First-principles data

SnPtS4 in P2/m by HSE06@PBE => computed bandgap 1.27 eV
rhombohedral GeGa₂Te₄ in R3m, 2D sheet, thickness 1 layer by vdW-DF-C09 => density of states within about 0.2 eV of the Fermi energy 0.251 states/eV per atom
trigonal W₄Se₇Te in P3m1, Sb-for-Se substitution (SbSe) (site 2 of 7), 1 in every 28 substituted by PBE+D3(BJ) => unit-cell edge length a 3.313 Å, c-axis length 25.83 Å, average bond length at the dopant site (3 nearest neighbors) 2.748 Å, change in average atomic volume 0.397 %
hexagonal Pd₅Sr in P6/mmm, La-for-Sr substitution (LaSr), doped with 25% lanthanum by r2SCAN => density of states within about 0.4 eV of the Fermi energy 0.788 states/eV per atom